First-principles data

Zr₂N₂O (Cmc2₁, no. 36), constrained to the Ti₂N₂O lattice by PBEsol+U → theoretical band gap 0.73 eV
CaAlBr₆ (Fm3̄m, no. 225) by HSEsol → theoretical band gap 0.00 eV
ordered ZnS₀.₅Te₀.₅ (R3m, no. 160) by HSE → theoretical band gap 1.20 eV [measured: ZnS0.5Te0.5 (alloy): band gap 2.36 eV]
Al₅Sb₃Se₃ (Pmm2, no. 25), +0.8% uniaxial deformation along [010] by GGA-PBEsol → theoretical band gap 0.63 eV
In₂GaTe₂S (P4mm, no. 99), at 3 GPa by rev-vdW-DF2 → theoretical band gap 0.00 eV
ZrTaCSn (P3m1, no. 156), P3m1-ordered, unlike-pair fraction 17% by BLYP → theoretical band gap 0.00 eV
CaRuFeP₂ (I4̄m2, no. 119), constrained to the SrRuFeP₂ lattice by HSE → theoretical band gap 0.00 eV
PbLaFeSnO6 (Pc) by HSE (remark: not the ground state) → theoretical band gap 2.79 eV
A15 Cr₃Rh, +1% (001) biaxial strain, out-of-plane dimension fixed by LDA → theoretical band gap 0.00 eV [measured: unstrained Cr3Rh (A15, Pm-3n): band gap 0 eV (a metal, no gap)]
B2 CoSi, (001) in-plane biaxial strain of -1.5% by PBEsol+DMFT → theoretical band gap 0.00 eV
SrAuBi (I41md) by HSE → theoretical band gap 0.00 eV
Sr₃MoO₆ (P2₁/c, no. 14) by B3LYP → theoretical band gap 4.02 eV
ordered Ta₀.₅Nb₂.₅Ir (P4̄m2, no. 115) by HSE → theoretical band gap 0.00 eV
CO₂ (Pa3̄, no. 205) by r2SCAN+D3(BJ) → theoretical band gap 7.57 eV
Ni7Ge2Si2 (P3m1), at 6 GPa by WC → theoretical band gap 0.00 eV
C5FeSe5 (C2/c) by r²SCAN → theoretical band gap 1.71 eV
CrH₃ (Pm3̄m, no. 221) by HSE → theoretical band gap 0.00 eV
C₄H₄Cl₂HgN₂O (P2₁/c, no. 14), at 3 GPa by HSE06+D3 → theoretical band gap 3.79 eV
PuO (R3̄m, no. 166), +0.8% uniaxial deformation along [11̄00] by HSE (remark: doubtful: the cells may be in different spin or electronic states, so their differences needn't come from the stated change) → theoretical band gap 0.00 eV
ordered TiI₂.₅Br₀.₅ (Amm2, no. 38), (001) in-plane biaxial strain of +3% by HSE06+D3 → theoretical band gap 1.61 eV
InPb2 (I4/mmm) by vdW-DF3-opt1 → theoretical band gap 0.00 eV
Al2Ti2O7 (C2/c) by HSE → theoretical band gap 5.26 eV
Na3N (Pm-3m) by M06-SX → theoretical band gap 0.00 eV
Cu₂ScIn₅P₄S₄ (I4̄2m, no. 121) by GGA-PBEsol → theoretical band gap 0.42 eV